DFT results

r2SCAN+rVV10 predicts that Ca₅P₃ in Cmcm (remark: the magnetic order is undecided) has a net moment of 0.11 μB/atom. DFT-r2SCAN predicts that Ta4Sn in R-3m has a density of 15.01 g/cm³, a cohesive energy of 7.00 eV/atom and a states at Fermi level of 0.742 per eV per atom. r2SCAN+rVV10 gives the (102) facet of SrPb₃OSe₃ in P4/mmm (remark: perhaps lowered by a distortion) a surface energy of 0.17 J/m2. r2SCAN+rVV10 predicts that Sc4As2S3 in C2 has an energy of formation of -1.93 eV/atom. DFT-r2SCAN gives Cu₅TeS₄ in P1 a net moment of 0.00 μB/atom. r2SCAN+rVV10 gives Be₄SnS₄ in Imm2 a calculated band gap of 0.00 eV. DFT-PBEsol predicts that ScZr₄Ti₃Fe₁₆ in P4̄3m has an energy of formation of -0.29 eV/atom. r2SCAN+U predicts that CaMn₂GeN₄ in I4̄2m has a density of 4.93 g/cm³ and an energy above competing phases of 67 meV/atom.